First-principles data

| crystal | space group | case | functional | remark | result |
|---|---|---|---|---|---|
| RbGaSbH | P3m1 | - | PET-OMAD-S (machine-learned potential) | - | lowest Γ-point phonon frequency excluding acoustic modes (imaginary reported as negative) 70.52 cm-1 |
| ordered Ba₀.₅Ca₀.₅SnO₃ | Pmn2₁ | N_O center (site 1 of 4), site fraction 1/24 | LDA | doubtful: it includes the strain energy of another functional's geometry | ΔE_sub 4.9 eV |
| fluorite-type platinum dialuminide | - | Cd_Al center, site fraction 1/16 | AM05 | - | density of states within about 0.4 eV of the Fermi energy 0.383 states/eV per atom |
| TiTaCN | R3m | (11-20) surface, 7.7 Å thick | optB88-vdW | - | workfunction 3.9 eV |